First-principles data

1. Ba4As2ClBr [P2/m]: DFT (r2SCAN) ΔH_f -1.97 eV atom⁻¹
2. RuRh4Co5 [P4/mmm]: r²SCAN+rVV10 DOS within ~0.2 eV of E_F 0.660 states/eV per atom, degree of spin polarisation around E_F -68.75 %, largest local magnetic moment (spin contribution) 2.334 μB